DFT results

dimerized Si(100)-(2×1) with one terminal Si-F bond per dimer atom, etch step (*Si)2(*SiF)SnF + HF(g) → (*Si)2SnF2 + *SiHF (HF breaking the Sn-Si dimer bond; Sn in place of the reacting Si atom), 1.18 nm² cell
functional: r²SCAN+rVV10
remark: not checked against measurements
binding energy of the reactant to the surface (negative if bound): -0.67 eV

Ir(EtCp)(CO)2 + NH2 → Ir(cyclo[C(CH2CH2)CHCHCHCH])(CO)2 + NH3 (gas-phase abstraction)
functional: r²SCAN-D4//ωB97X-D3(BJ)
remark: the same calculation in ωB97M-V missed its lab check on transition metals' reaction enthalpies
ΔHr(T = 298 K): -27.2 kJ mol⁻¹

amorphous SiOCN with 11 at.% H (Si40O40N18C10H14 model), reaction Si-O + H2S → Si-SH + H-O of one molecule with one Si-O bond, at one 1.63 Å bond picked for a low transition state, with the attacked Si bonded to 4 O, and the leaving O to 2 Si at an angle of 144° to the bond, with the molecule beside it, before it reacts
functional: r²SCAN+rVV10
remark: the glass is a bond-switching model
distance of the departing oxygen atom from the attacked silicon atom: 1.63 Å
Si–S distance (attacked atom to the molecule's S): 3.92 Å
internuclear distance r from the transferred H to the S of the attacking molecule: 1.34 Å
internuclear distance r from the migrating H to the leaving-group O: 5.48 Å

Al(C2H5)2Cp adsorbed on Al/Cu-terminated θ-CuAl2(101)
functional: rev-vdW-DF2
adsorption-induced change in zero-point energy: -0.03 eV
Bader charge on the adsorbate (net): -0.23 e
ΔΦ upon adsorption (1 adsorbate per 1.88 nm²): -0.20 eV
highest harmonic wavenumber of the adsorbate: 3137 cm⁻¹